Computed values

Crystal  Symmetry  Case  expt.  Theory  Remark  Theoretical band gap [eV]
Sc3C2Cl  P-3m1  -  -  PBEsol  -  0.38
ordered Cd0.5Hg0.5Se  P3m1  +0.5% (0001) biaxial strain  -  r²SCAN+D4  doubtful: the gap is so narrow that the bands may be crossed or inverted  0.08
Li4In3GaSe8  R3m  -0.5% (0001) biaxial strain  -  PBE0@PBE  -  1.64
Pb4Ti2Sb2O13  Imm2  +0.75% (100) biaxial strain  -  PBE  -  1.38
B6N5P  Cm  +1.6% (001) biaxial strain, out-of-plane dimension fixed  -  rev-vdW-DF2  -  0.00
GeWO5  I4mm  -  -  HSE06@PBE  -  3.63
Y3InGa3AlN8  Pm  +1% [001] uniaxial strain  -  PBE  -  1.07
Cu2O  Pn-3m  +2.4% biaxial strain in the (001) plane, other dimensions held  unstrained Cu2O (Pn-3m): band gap 2.1 eV (298 K)  r2SCAN  -  0.63